Simulation summary

## NiCo [C2/m, monoclinic]
r2SCAN meta-GGA results
net magnetic moment: 1.29 μB per atom
expt.: Co0.5Ni0.5 (alloy, Fm-3m): saturation moment per atom = 1.14 μB

## KFe2Br8 [C2/m]
r2SCAN+U+rVV10 results
net magnetic moment: 0.00 μB per atom

## Fe2Ni [P-3m1]
r2SCAN meta-GGA results
net magnetic moment: 2.12 μB per atom

## Fe2Ag2Sr3O5Se2 [I4/mmm, tetragonal]
r2SCAN meta-GGA results
net magnetic moment: 0.00 μB per atom